Formula, System, Theory, Remark, ΔETS (vs. separated reactants) [eV], Reaction barrier from the adsorbed state [eV]
clean W(110), "reaction [C6H6N]* + HfCp2Cl2 → Cl* + [C6H6N]Hf(C5H5)2Cl* (HfCp2Cl2 = dichlorobis(cyclopentadienyl)hafnium) at a full inhibitor layer of aniline (bound by aniline → C6H6N* + ½ H2; 2.7 per nm²), slab cell with a surface area of 1.48 nm²", r2SCAN+rVV10, not checked against measurements; an unconfirmed saddle, 0.41, 1.33